Simulation summary

When a surface Mo atom (bonded to 10 Mo, and to O of the adsorbate; 0.1 Å above the adsorbate-free surface's top heavy atom; one of 2 alike) beside intact adsorbed Cr(CO)6 on bare (110)-oriented molybdenum surface (coverage 0.89 per nm²) is calculated with r2SCAN on r2SCAN+rVV10 geometries, the atoms-in-molecules (AIM) charge on Mo in the ground state is 0.22 e and the final-state partial charge on Mo from Bader analysis, including the charge of the core hole is -0.20 e. When wurtzite AlN with Mg on 16.7% of the cation sites and Hf on 16.7% of the cation sites ((0001) film at +2% biaxial strain, one quasi-random Al32Mg8Hf8N48 cell, lowest unconstrained path found for polarization reversal in 48 formula units) is calculated with PBEsol (remark: not checked against measurements), the activation barrier for ferroelectric switching is 50.4 meV per formula unit. We ran rev-vdW-DF2 on SiH2Cl2 on Si-terminated MnP-type RhSi(011) (cell axes b < a < c) pre-covered with 20.2 Rh/nm² (1.58 nm² cell) (remark: an adsorbed state may be short-lived; it may split as it lands) and found that its net QTAIM charge on the adsorbate is 0.07 e, its adsorption-induced work function shift Δφ is -0.61 eV and its highest-frequency harmonic mode of the adsorbate is 2205 cm-1. When the reaction Si-O + H2S → Si-SH + H-O of one molecule with one Si-O bond in HfSiO4 in non-crystalline form (at one 1.63 Å bond picked for a low transition state, with the attacked Si bonded to 4 O, and the leaving O to 1 Si and 1 Hf at an angle of 121° to the bond, with the molecule beside it, before it reacts) is calculated with r2SCAN+rVV10 (remark: a learned potential made the glass; other bonds change too), the q_Bader(attacked Si) is 3.24 e, the AIM charge on the departing oxygen atom is -1.44 e, the Bader charge on the S atom of the molecule is -0.03 e and the Bader effective charge of the H atom that undergoes transfer is 0.02 e. When the reaction N-AlEt2* + NH3 + NH3 → N-AlEt(NH2)* + C2H6 + NH3 (co-reactant's ligand exchange; following N-H* + AlEt3 → N-AlEt2* + C2H6; the grafted Al is bonded to one N and two NH2 of the surface) on β-Si3N4(0001) slab with 6.0 NH2 and 6.0 NH surface sites per nm² (1.50 nm² cell) is calculated with transition-state theory on rev-vdW-DF2//r2SCAN+rVV10 (remark: r2SCAN+rVV10 missed its lab check on barriers; other bonds change too), the log10 k for the surface reaction of the adsorbed reactant (k in s⁻¹, 100 °C) is -2.6, the log10 k for the surface reaction of the adsorbed reactant (k in s⁻¹, 200 °C) is 0.5, the log10 k for the surface reaction of the adsorbed reactant (k in s⁻¹, 300 °C) is 2.6 and the log10 k for the surface reaction of the adsorbed reactant (k in s⁻¹, 400 °C) is 4.0. When Al(N(CH3)2)2(Me-amd) adsorbed on Al-terminated NiAl(100) (Me-amd: N,N'-dimethylacetamidinate) is calculated with RPBE//rev-vdW-DF2 (remark: the same calculation in rev-vdW-DF2 missed its lab check on binding energies), the ΔG of adsorption at 200 °C and a pressure of 10 Pa, harmonic adsorbate model is 0.32 eV, the ΔG of adsorption at 300 °C and a pressure of 10 Pa, harmonic adsorbate model is 0.71 eV and the ΔG of adsorption at 400 °C and a pressure of 10 Pa, harmonic adsorbate model is 1.10 eV. We ran r2SCAN+rVV10 on Al at the Ir(111)/bilayer graphene coincidence interface (one solute atom per 0.83 nm², matched at 13:16 surface cells, rotated by 13.9°, graphene strained by -0.5% and -0.5%) (remark: not checked against measurements; an idealized interface, with no sites tried inside the graphene) and found that its ΔE_seg (free surface) for a solute moving from a bulk Ir substitutional site onto the Ir fracture surface, negative if bound is -0.56 eV. We ran r²SCAN on interstitial H in amorphous In-Hf-Zn oxide (In:Hf:Zn = 3:1:2) (charge 0, with H bonded to Zn at 1.75 Å, Zn at 1.88 Å, and 2.21 Å from the nearest O) (remark: a learned potential made the glass) and found that its Bader charge of H is -0.18 e. We ran ωB97M-V//ωB97X-D3(BJ) on the gas-phase dissociation HfCl4(NCMe)⁻ (rearranged) → HfCl3(NCMe) + Cl⁻ (NCMe: acetonitrile) (remark: not checked against measurements; the ion may have a lower form) and found that its energy of dissociation at 0 K is 2.30 eV. When an adlayer of atomic P on Al/Cu-terminated θ-CuAl2(101) (1.41 nm² cell) is calculated with rev-vdW-DF2 (remark: the surface itself rearranges; may be far too high, as forms that rebuild the surface were set aside), the work function Φ at 10.7 nm⁻² is 4.89 eV, the mean net charge per adsorbate from Bader analysis, coverage 10.7 per nm² is -1.27 e, the work function Φ at 12.8 nm⁻² is 4.89 eV and the mean net charge per adsorbate from Bader analysis, coverage 12.8 per nm² is -1.11 e. We ran r2SCAN on HSE06 geometries on a pair made of a Fe atom occupying a Ga lattice site and the Be interstitial in gallium nitride (charge +1, spin 2, about Cs symmetry, nucleus: Ga with 4 N at 1.92 to 1.96 Å, 3.23 Å from the atom with the most spin) and found that its e²qQ/h for ⁶⁹Ga is 4.75 MHz and its Voronoi atomic spin population ρ is 0.010 electrons. When manganese at a Σ5 coincidence-site-lattice symmetric tilt boundary in fcc Ir, (310) plane and [001] tilt axis (substituting for Ir, 4.28 solute atoms per nm²) is calculated with LDA (remark: the solute changed the boundary's structure), the magnetic moment of the Mn solute is 3.46 μ_B. We ran DD-PBE0 on HSE06 geometries on a pair made of a C atom occupying a N lattice site and a Ca atom occupying an Al lattice site in aluminum nitride (charge -1, spin 1/2, about C3v symmetry, nucleus: N with 4 Al at 1.87 to 1.90 Å, 2.86 Å from the atom with the most spin, mean of 3 alike) and found that its isotropic part of the nitrogen-14 hyperfine tensor is 8.49 MHz, its axial part b of the ¹⁴N hyperfine interaction (A∥ = a_iso + 2b) is 2.35 MHz, its ¹⁴N nuclear quadrupole coupling constant is 0.22 MHz and its Voronoi atomic spin population ρ is 0.043 electrons. We ran r²SCAN on Nb on Si's site at the Si core of the basal 30° Shockley partial in SiC in P63mc (4H polytype, Burgers vector 1/3⟨1-100⟩, line along ⟨11-20⟩, glide plane (0001), core structure: glide set, with its core atoms paired along the line, one defect per 12.3 Å of line) and found that its nearest-neighbor distance of Nb at the dislocation core, charge state +1 is 2.03 angstrom, its Löwdin charge on Nb at the dislocation core in charge state +1 is 1.24 e, its distance r from the core center, most stable site, charge state +1 is 2.7 angstrom and its excess Voronoi volume, in the undecorated dislocation core, of the lowest-energy site for defect charge +1 is 4.3 %. We ran r²SCAN on an In atom (with a share of the trapped electrons; neighbours O at 2.16, 2.19 and 2.40 Å; H at 2.00 Å; nearest metal In at 2.84 Å; 1.63 Å from the defect) at an O vacancy holding one H (charge -1; as H on metal; the missing O was bonded to 3 In and 1 Zn; nearest metals In at 1.6 Å, In at 2.0 Å, Zn at 2.3 Å, In at 2.7 Å and In at 3.6 Å) in amorphous indium zinc oxide with an atomic In:Zn ratio of 1:3 (remark: such values missed their lab check, which had only other elements; a learned potential made the glass; it may ionize in a larger cell; metals trap two of the electrons, and in HSE06 such forms are almost never as stable as charge +1) and found that its ¹¹⁵In C_Q is -274 MHz and its quadrupolar asymmetry parameter ηQ is 0.89. When Si on Ge's site next to interstitial H in rutile GeO2 in P42/mnm (charge +1, Cs symmetry, local vibrational mode: the 3rd highest of 4, a bend or wag of H across its bond to O) is calculated with r²SCAN, the ¹⁶O → ¹⁸O isotope shift of the harmonic frequency for an O atom 0.99 Å from the defect H atom is -4.3 cm-1. When a surface Hf atom (bonded to 4 F and 4 O; 2.2 Å below the adsorbate-free surface's top heavy atom; one of 2 alike) beside intact adsorbed acetone on fluorinated monoclinic HfO2(-111), with 18.3 F per nm² (coverage 0.76 per nm²) is calculated with PBEsol ΔSCF on r2SCAN+rVV10 geometries (remark: its lab check passed, but had no case like this; the surface is metastable, as it has a lower form; a bond of the surface opens; less sure for a transition metal in a compound), the binding energy offset of the hafnium 4f7/2 photoemission peak from the substrate's own peak is 0.86 eV. When polar orthorhombic (Pca21) HfO2 with La on 12.5% of the cation sites and compensating vacancies on 3.12% of the O sites (clamped to the polar phase's (001) plane at 0% biaxial strain, in its own lowest orientation, one quasi-random Hf28La4O62 cell) is calculated with r²SCAN (remark: not checked against measurements), the calculated energy gap (counting any defect levels) is 4.36 eV. When the aqueous cleavage of the Si-N bond of SiF3-N(SiH3)2 (a cluster model of silicon nitride) by H3PO4 (1 further explicit water, etchant at 1 mol/L, associative path) is calculated with r2SCAN-D4/SMD//B3LYP-D4 (remark: this method missed its lab check), the free energy of the product complex with respect to the isolated reactants at 25 °C is -22.0 kJ/mol. We ran a collision-limit estimate on CCSD(T)//PBE0-D3(BJ) on the gas-phase reaction Ti(vinyl)(OMe)3 → Ti(OMe)3 + vinyl (remark: not checked against measurements) and found that its upper-bound log10 k(p→∞) at 200 °C, with k in s⁻¹ is -11.1, its upper-bound log10 k(p→∞) at 300 °C, with k in s⁻¹ is -5.7 and its upper-bound log10 k(p→∞) at 400 °C, with k in s⁻¹ is -2.0. We ran RPBE on rescaled r2SCAN geometries on a free-standing wire, 0.96 nm across and running along [110], of cubic ruthenium monosilicide in Pm-3m (24 atoms per repeat, as Ru12Si12) (remark: this method missed its lab check on elements' work functions) and found that its work function is 4.30 eV. When a Zn atom (bonded to 4 O; 3.99 Å from the defect) at an O vacancy (charge +2; the missing O was bonded to 2 Ga and 1 Zn; nearest metals Ga at 1.9 Å, Zn at 2.0 Å, Ga at 2.7 Å, Ga at 3.3 Å and Zn at 3.4 Å) in amorphous gallium zinc oxide with an atomic Ga:Zn ratio of 1:1 is calculated with LAK on r2SCAN geometries (remark: such values missed their lab check; a learned potential made the glass), the C_Q (e²qQ/h) of ⁶⁷Zn is -26.4 MHz. We ran rev-vdW-DF2 on an ordered monolayer of the thiol C6H6S (R-SH → RS* + ½ H2, R = phenyl) on bare (110)-oriented niobium surface (3.72 molecules per nm², 2 per cell) (remark: this kind of calculation missed its lab check; a ring has leant over, and binds through its carbons) and found that its monolayer thickness d between the uppermost atoms of the uncoated substrate and of the molecules, neglecting H is 4.4 angstrom. We ran rev-vdW-DF2 on the transfer of SiH3 from adsorbed cyclo[C(CH2CH3)(SiH3)CHCHCHCH] to the (Co,Si)-terminated (110) face of CoSi2 to leave an adsorbed EtCp ligand (remark: not checked against measurements) and found that its ΔE_rxn (species adsorbed separately) is -0.65 eV. When interstitial B in BN in F-43m (charge -1, Cs but nearly C2v symmetry, local vibrational mode: the 3rd highest of 3) is calculated with r²SCAN, the ¹¹B→¹⁰B isotope shift of the harmonic frequency for the defect's B atom is 39.4 cm-1. We ran PBE0-D3(BJ)/SMD//B3LYP-D4 on aqueous Zr-O scission with HF as the etching species (Zr(OH)3-OZr(OH)3 cluster for ZrO2) (no further explicit waters, etchant at 1 mol/L, a path on which the metal first binds the new group) (remark: this method missed its lab check; the metal has fewer neighbors than in many solids, so may react far more easily than its film; the metal may hold too few waters; ωB97M-V's barriers on metals are below measured ones; forms with a further bridge, which can be much lower, were left out) and found that its Gibbs free energy of activation ΔG‡ at 25 °C for the greatest climb from the reactants or any previously reached minimum is 57.8 kJ/mol and its log10 of the reaction rate per bond in 1/s from the Eyring equation at 25 °C with 1 M etchant is 2.7. When an In atom (bonded to 6 O at 2.13 to 2.46 Å) in amorphous indium zinc oxide with an atomic In:Zn ratio of 5:1 (defect-free, quenched sample 7) is calculated with r²SCAN (remark: such values missed their lab check, which had only other elements; a learned potential made the glass), the ¹¹⁵In C_Q is 187 MHz and the quadrupolar asymmetry parameter ηQ is 0.51. We ran ωB97M-V/SMD//B3LYP-D4 with no outer waters on the aqueous conversion of [Hf(C2H5O2)(OH)(H2O)6]²⁺ (dodecahedral, singlet, ligand bound by 1 alcohol O, protonated at alcohol O) to [Hf(C2H5O2)(OH)(H2O)4]²⁺ (octahedral, singlet, ligand bound by 1 alcohol O, protonated at alcohol O) (balanced by liquid water; ligand, in any protonation state: ethylene glycol) (remark: not checked against measurements) and found that its standard Gibbs energy change (ΔG°, 25 °C) is -4.8 kJ/mol. We ran HSE06 on an Y atom occupying a Sn lattice site in rutile tin dioxide in P4_2/mnm (charge +1, spin 1, about C2v symmetry, nucleus: O with 2 Sn at 2.16 Å and 1 Y at 2.40 Å, with the most spin, mean of 2 alike) and found that its Np↑ − Np↓ in the atom's PAW sphere is 0.708 electrons. When solid Ba(C5Me5)2(C4H13N3) (C4H13N3 has SMILES NCCNCCN) (molecular crystal, space group C2/c, 4 formula units per primitive cell, an ordered model of a disordered crystal) is calculated with r2SCAN-D4//rev-vdW-DF2 (remark: the same calculation in rev-vdW-DF2 missed its lab check on differences between like compounds; melting and decomposition are ignored; this method overstates metal-organics' vapor pressures, on average over tenfold; a very soft mode may overstate the entropy and pressure), the decimal logarithm of the saturated vapour pressure in Pa at 25 °C is -9.2, the decimal logarithm of the saturated vapour pressure in Pa at 225 °C is 1.7, the decimal logarithm of the saturated vapour pressure in Pa at 275 °C is 3.1, the decimal logarithm of the saturated vapour pressure in Pa at 325 °C is 4.4 and the temperature at which the vapour pressure of the solid reaches 1 Torr is 512 K. We ran r²SCAN on the Σ27 (115)[1-10] symmetric tilt GB in fcc Cu containing Zn (1.0 solute atoms per nm²) (remark: this method missed its lab check; may depend on the cell's size) and found that its solute segregation energy from its most stable site in bulk Cu to the most favourable segregation site (negative for exothermic segregation) is -0.10 eV. When interstitial fluorine in amorphous indium gallium zinc oxide (In:Ga:Zn = 3:1:2) is calculated with HISS (remark: a learned potential made the glass; not checked against measurements; a lower hop is often missed; one hop doesn't show how mobile it is), the σ over sites of the minimum single-hop migration barrier, F at q = -1 is 0.52 eV.